DFT results

## Ir (Fm-3m), vacancy-mediated scandium diffusion, occupying the Ir lattice site, associated with a missing Ir atom
r2SCAN results
Bader charge of Sc (at the transition state): 1.63 e
magnetic moment of Sc (at the transition state): 0 μB
relaxation volume (at the transition state): 1.7 Å³
shortest Sc-Ir distance (at the transition state): 2.66 Å

## W (Im-3m), Sc migration by the vacancy mechanism, on W's site, paired with a vacancy of W
r2SCAN results
Bader charge of Sc (at the transition state): 1.42 e
magnetic moment of Sc (at the transition state): 0 μB
relaxation volume (at the transition state): -1.3 Å³
shortest Sc-W distance (at the transition state): 2.75 Å

## intermetallic Ni2Al3 (P-3m1), vacancy-mediated scandium diffusion, occupying the Al lattice site, associated with a missing Al atom
r2SCAN results
remark: in the lowest pair an atom of Ni has filled the Al vacancy and left its own site empty
Bader charge of Sc (in the lowest state): 1.52 e
magnetic moment of Sc (in the lowest state): 0 μB
relaxation volume (in the lowest state): -1.8 Å³
shortest Sc-Ni distance (in the lowest state): 2.45 Å
shortest Sc-Al distance (in the lowest state): 2.94 Å